Compound	Symmetry	Case	Functional	Remark	Result
tetragonal SrTiO3(001) with SrO termination, initially bare, after uptake of 7.4 HF/nm²	-	removal of one surface atom as H2O(g), in-plane supercell area: 1.21 nm2	r2SCAN+rVV10	not checked against measurements; a rebuilt layer, which a real surface needn't reach; an upper bound	ΔE_rem (minimum over sites found, any ligands supplied by the surface) 1.12 eV
GeSe2 in the amorphous state	-	reaction Ge-Se + NH3 → Ge-NH2 + H-Se of one molecule with one Ge-Se bond, after reaction at a typical 2.35 Å bond between the Ge under attack (4 Se neighbors) and the leaving Se (2 Ge neighbors, bond angle 107°)	r2SCAN+rVV10	a learned potential made the glass	Ge–Se distance for the scissile bond (attacked to departing atom) 3.56 Å; distance of the molecule's nitrogen atom from the attacked germanium atom 1.86 Å; r(N_mol···H_transferred) 3.69 Å; Se(leaving)–H(transferred) distance 1.55 Å
gaseous IrO2Cl2	-	name: dichlorodioxoiridium	binary-encounter-Bethe (BEB) theory on G0W0 levels//ωB97X-D3(BJ)	not checked against measurements	σ_ion (total, electron impact, 100 eV) 14.2 Å²; σ_ion (total, electron impact, 200 eV) 11.7 Å²; σ_ion (total, electron impact, 500 eV) 7.06 Å²; σ_ion (total, electron impact, 1000 eV) 4.33 Å²
AlN	-	Li–Sc complex (Li_Al–Sc_Al), q = 0, S = 1, approx. Cs point group	HSE06	-	total spin population on the Al atoms 0.00 electrons; total spin population on the Li atoms 0.07 electrons; total spin population on the N atoms 1.92 electrons; total spin population on the Sc atoms 0.01 electrons
gas-phase oxidative addition Ru(chd)(CO)2 + HBr → RuH(chd)Br(CO)2	-	chd: 1,3-cyclohexadiene	ωB97X-D3(BJ)	the path may end in a higher isomer of the product	charge on the ruthenium centre in the product by Hirshfeld partitioning 0.30 e
reaction Ru(cod)(CO)3* → Ru(cyclo[CCH2CH2CHCHCH2CH2CH])(CO)3* + H* on Ru(0001) precovered with 1.3 cod per nm²	-	1.59 nm² cell, cod: 1,5-cyclooctadiene	harmonic transition-state theory on optB88-vdW//rev-vdW-DF2	the same calculation in rev-vdW-DF2 missed its lab check on clean surfaces' barriers; an adsorbed state may be short-lived; only an estimate, as no saddle converged; may be too fast, as any rise to the separated fragments isn't counted	decadic logarithm of the forward rate coefficient in s⁻¹ at 200 °C 6.4; decadic logarithm of the forward rate coefficient in s⁻¹ at 300 °C 7.6; decadic logarithm of the forward rate coefficient in s⁻¹ at 400 °C 8.4
Ti2N	P4_2/mnm, no. 136	P interstitial (P_i), P_N plus the kicked-out N atom, p_PH3 = p_H2 = 1 bar, competing compounds not considered	r²SCAN	not checked against measurements; the lowest interstitial has a host atom off its site, which may take a high barrier to reach; in the undisturbed crystal it would dissolve less, bind to vacancies more strongly and perhaps move faster; beyond the dilute limit, so only a formal value	common logarithm of the equilibrium P-to-host atom ratio in solid solution at 800 °C -1.6
monoclinic Ga2O3	-	Fe–H complex (Fe_Ga–H_i), charge 0, spin 2, on the Ga site with 6 O at a mean 2.00 Å, about C1 symmetry, nucleus: O with 1 H at 0.99 Å, 2 Ga at 1.90 to 2.07 Å and 1 Fe at 2.30 Å, 2.3 Å from the atom with the most spin	r2SCAN on HSE06 geometries	-	oxygen-17 quadrupole coupling constant (QCC) 5.40 MHz; site spin magnetisation (Voronoi-cell integration) 0.027 electrons
hydroxylated w-ZnO(10-10), 3.0 OH_t + 3.0 OH_b + 3.0 H2O per nm²	-	O atom (in C2H3O2; bonded to C; accepting 2 H bonds from O) of reacted acetic acid (split into C2H3O2 (on Zn) and H (on O)), adsorption density 0.75 nm⁻²	r2SCAN ΔSCF on r2SCAN+rVV10 geometries	not checked against measurements; other products may be lower	O 1s core-level shift (CLS) from the line of O bound to C in gas-phase AcOH -1.74 eV; initial-state contribution to the O 1s core-level shift relative to O bonded to C in gas-phase AcOH 0.07 eV; final-state component ΔE_final of the O 1s shift from O bonded to C in AcOH gas -1.81 eV
chlorine incorporated in place of oxygen in an amorphous Ga-Zn-O network (Ga-to-Zn ratio of 1 to 2)	-	on a fourfold-coordinated O site with Zn neighbors at 1.90, 1.92, 1.95 and 2.04 Å in the defect-free host	HISS	a learned potential made the glass; not checked against measurements; one site in one model; may include the glass's own relaxation; includes a lasting rearrangement of the glass	Fermi level, counted upwards from the conduction band minimum, at which the ion takes two electrons and parts into a neutral O vacancy and a distant ion (charge +1) -0.66 eV
amorphous oxide with a metal composition of In:Ga:Zn = 1:3:2	-	O atom (bonded to 2 Ga and 1 Zn; 3.87 Å from the defect) at an O vacancy (charge 0; the missing O was bonded to 2 Ga and 1 Zn; nearest metals Ga at 1.5 Å, Ga at 1.6 Å, Zn at 1.9 Å, Ga at 3.5 Å and Zn at 3.5 Å)	r²SCAN	such values missed their lab check; a learned potential made the glass	C_Q (e²qQ/h) of ¹⁷O 5.70 MHz; EFG asymmetry parameter η 0.52
beta-Si3N4	P63/m	C on Si's site next to Ti on Si's site, net spin 0 μB at charge -2 and 1 μB at charge -3, in a metastable form at charge -3	DD-r2SCAN	the spin is unsure	transition level ε(3-/2-) measured from the VBM 5.47 eV; transition level ε(3-/2-) measured down from the CBM 1.48 eV
otherwise clean InP(110)	-	reaction AsH3(g) + CH3* → AsH2* + CH4(g) (exchange with a surface group; the molecule's H atom bonds to the surface group's C atom, and the rest of the molecule stays on the surface) at a surface In atom, a neighbouring P bears H, 1.47 nm² cell	r2SCAN+rVV10	-	difference in zero-point energy between the transition state and the adsorbed state -0.07 eV; ZPE(TS) − ZPE(separated reactants) -0.02 eV; zero-point energy correction to the adsorption energy before reaction 0.05 eV; ZPE correction to the reaction energy, separated reactants → separated products 0.07 eV
layered hexagonal GaN doped with 33.3 cat% Lu, held flat	-	lattice-matched in plane to wurtzite (0001), biaxially strained by +3%, one SQS supercell (Ga32Lu16N48)	r²SCAN	the same calculation in HSE06 missed its lab check	calculated E_gap (counting any defect levels) 1.56 eV
Mo3Si	Pm-3n, no. 223	Ni-for-Si substitution (Ni_Si), chemical potentials bounded by the elemental phases or spontaneous vacancy formation, competing compounds not considered	RPBE on r2SCAN geometries	not checked against measurements	dissolution energy of Ni from bulk Ni (Mo-rich) -0.15 eV; dissolution energy of Ni from bulk Ni (Si-rich) 1.07 eV
Rh(111) with no preadsorbed species	-	band of the C-H stretch of CH bonded to two C and Rh (the higher in wavenumber of 2 such; 4 modes per cell) at the reacting site before the step C5H5* + H* → CpH (earlier: CpH dissociates at a bond to H), slab model with a cell area of 1.0 nm²	rev-vdW-DF2	such values missed their lab check in r2SCAN+rVV10	harmonic vibrational frequency (intensity-weighted average) 3088 cm-1
Ge(001)-(2×1):H surface, apart from the reacting sites	-	reaction SiH3CH3(g) → SiH3* + CH3* (dissociative adsorption; SiH3 goes to the Sn atom and CH3 to the Ge atom) at the two atoms of one dimer (bare Ge and bare Sn), 2.56 nm² simulation cell	r2SCAN+rVV10	-	zero-point energy correction to the adsorption energy before reaction 0.02 eV
SiH3OCH3* → SiH2OCH3* + H* on Si-terminated ZrSi2(021) (c < a < b)	-	-	optB88-vdW//rev-vdW-DF2	the same calculation in rev-vdW-DF2 missed its lab check	transition-state energy relative to the adsorbed reactant 0.23 eV; transition-state energy referenced to the vapor-phase reactant -0.57 eV
glassy phosphosilicate network of composition Si32P4O74 with 0.125 P atoms per Si	-	reaction P=O + H2 → P(H)-OH of one molecule with one P=O bond, selected typical bond: 1.45 Å, bonds from target P to O: 1.45, 1.57, 1.57 and 1.58 Å, coordination of the double-bond O: 1 P	PBE0-D3(BJ) on r2SCAN+rVV10 geometries	not checked against measurements; the glass is a bond-switching model	E(pre-reaction complex) − E(empty glass) − E(free molecule) -0.14 eV
Si0.5Ge0.5(100)-(2×1), with one H on each dimer atom	-	recoil ejection of SiH from the surface, kick 50° from the outward normal at a random open azimuth to the group SiH as a whole, which has 3 Si-Ge bonds to the surface and whose Si lies 1.47 Å below the highest atom, 1.22 nm² cell at 0 K, one trajectory after a recoil of 8.626 eV	r2SCAN molecular dynamics	-	polar emission angle of SiH2 on clearing the surface 63 deg; E_∥ of SiH2 as it clears the surface 1.09 eV; KE_rot + KE_vib of SiH2 as it clears the surface 0.44 eV; total kinetic energy of the slab atoms at the moment the SiH2 comes clear 0.45 eV; maximum displacement magnitude among slab atoms when the SiH2 has just cleared the surface 0.57 Å
isolated Pt adatom at the A-type step (square microfacet) of Os(0001)	-	-	RPBE	the same calculation in r2SCAN+rVV10 missed its lab check on barriers	E_a for hopping on the upper terrace 0.345 eV; diffusion barrier for hopping along the lower step edge 0.865 eV; downhill hopping barrier across the step, from the upper edge 0.336 eV; Ehrlich-Schwoebel (ES) barrier, hopping mechanism, as descent saddle minus terrace saddle -0.389 eV
(001) facet of monoclinic-phase HfO2, fluorinated to 7.6 bridging F per nm²	-	surface Hf atom (bonded to 4 O and 2 F, and to O of the adsorbate; 1.0 Å below the adsorbate-free surface's top heavy atom) beside intact adsorbed iPrOH, adsorption density 0.95 nm⁻²	r2SCAN ΔSCF on r2SCAN+rVV10 geometries	its lab check passed, but had no case like this; one of several forms of this termination; the surface is metastable, as it has a lower form; less sure for a transition metal in a compound	hafnium 4f7/2 core-electron binding energy shift (ΔCEBE) from the same level in the substrate 0.13 eV; Hf 4f7/2 XPS shift due to initial-state effects, measured from the substrate's own peak -0.17 eV; screening component of the substrate-referenced hafnium 4f7/2 binding-energy shift 0.30 eV
MgO	-	Sc-for-Mg substitution (Sc_Mg), overall spin moment 0 μB when the defect charge is +1, 1 μB when it is 0	HISS	such values missed their lab check	vertical photoionization energy for electron emission from charge state 0 2.37 eV; vertical emission energy for radiative hole capture at charge state 0 5.44 eV
PtAl2	Fm-3m, no. 225	fluorite structure, uniaxial compression along [111], other stress components relaxed	r²SCAN	-	length of the most stretched Al–Al bond at 0% compressive strain 2.949 Å; length of the most stretched Al–Al bond at 0.8% compressive strain 2.960 Å; length of the most stretched Al–Al bond at 2% compressive strain 2.977 Å; length of the most stretched Al–Al bond at 4% compressive strain 3.005 Å; length of the most stretched Al–Al bond at 6% compressive strain 3.033 Å
a parallel bilayer of CdI2-type ZnCl2 on PtS2 in AbC AbC stacking	-	sites lettered from the bottom, anions in capitals, strained to a common lattice	HSE06 on r2SCAN+rVV10 geometries	not checked against measurements	valence band maximum with respect to the top-side vacuum level, at 0.50 of the Γ→K distance -6.874 eV; proportion of the valence-band-edge state localised in layer 1 from the bottom 98 %; proportion of the valence-band-edge state localised in layer 2 from the bottom 2 %; E_C − E_vac (vacuum above, CBM at k = Γ + 0.46(M − Γ)) -4.202 eV; projected weight of the lowest-energy conduction band state on layer 1 from the bottom 99 %; projected weight of the lowest-energy conduction band state on layer 2 from the bottom 1 %
a-In-Ga-Zn-O (In:Ga:Zn = 2:2:1) containing an H_i defect	-	-	HSE06	a learned potential made the glass; the activation energy is too high, to judge by measurements	standard deviation over samples of the long-range migration barrier from the deepest site, charge +1 0.15 eV
amorphous ternary oxide containing indium and zinc in a mole ratio of 1 to 3	-	In atom (with a share of the trapped electrons; neighbours O at 2.11, 2.31, 2.34 and 2.34 Å; nearest metal Zn at 2.61 Å; 2.2 Å from the defect) at an O vacancy holding one H (charge -1; as H on metal; the missing O was bonded to 1 In and 3 Zn; nearest metals Zn at 1.9 Å, Zn at 2.1 Å, Zn at 2.1 Å, In at 2.2 Å and Zn at 3.1 Å)	r²SCAN	not checked against measurements; a learned potential made the glass; it may ionize in a larger cell; metals trap two of the electrons, and in HSE06 such forms are almost never as stable as charge +1; without the cell's charged background, about 0.2 eV higher per unit of positive charge; with the core hole its sign may differ	initial-state indium 1s core-electron binding energy minus its mean value in the film without defects 0.34 eV; initial-state In 1s core-level shift (CLS) from the same atom's binding energy in the pristine structure 0.01 eV
HfZrO4	Pc	W on Hf's site next to interstitial H, polar orthorhombic phase, Hf and Zr in alternate (001) planes, charge -2, C1 symmetry, local vibrational mode: the 3rd highest of 3	r²SCAN	may lie within the host's longitudinal optical band	kinetic energy distribution (KED) fraction for the H atom in the defect 0.70; kinetic energy distribution (KED) fraction for one oxygen atom in the vicinity of the defect 0.12; fraction of the mode's kinetic energy on one O atom 2.12 Å from the defect H atom 0.02
monoclinic (P21/c) HfO2 with Lu on 6.25% of the cation sites and compensating vacancies on 1.56% of the O sites	-	clamped to the polar phase's (001) plane at +2% biaxial strain, in its own lowest orientation, one quasi-random Hf30Lu2O63 cell	r2SCAN+rVV10	not checked against measurements	min(a_pc, b_pc, c_pc) 5.128 Å; intermediate pseudo-cubic cell parameter 5.130 Å; long-axis lattice parameter of the pseudocubic cell 5.343 Å
gas-phase protolysis Ru(C2H5)Cp(CO)2 + HBr → RuCpBr(CO)2 + C2H6	-	-	ωB97X-D3(BJ)	-	Ru–C bond distance (reacting bond, first reactant) 2.13 Å; Mayer bond order of the reacting Ru-C bond in the first reactant 0.91; Ru partial charge in the first reactant (Hirshfeld scheme) 0.33 e; length of the reacting H–Br bond in the second reactant 1.42 Å; Mayer bond order (MBO) of the reactive H–Br bond in the second reactant 0.99
interstitial O atom in the vicinity of the a-Al2O3/a-In3GaZn2O8 interface	-	7.3 Å into the amorphous In3GaZn2O8 from interface 2, bonded to 1 In + 1 O + 1 Zn at charge +2, bonded to 2 In + 2 Zn at charge -2, Fermi level at the VBM of amorphous In3GaZn2O8, against O2 molecules	HSE06	one site in one model; not checked against measurements	defect formation energy in charge state +1 -0.45 eV; defect formation energy in charge state 0 0.59 eV; defect formation energy in charge state -1 2.64 eV; defect formation energy in charge state -2 4.07 eV
BP	F-43m, no. 216	tin on a phosphorus site at a coherent twin boundary (CTB) on (111), rotation twin, q = -1	r2SCAN (VASP)	not checked against measurements; uncertain by about 0.005 eV from the potential step across the fault	dopant segregation energy at the site closest to the fault plane, taken from the side of the polar fault with the lower dopant energy, negative values meaning segregation is favored -0.164 eV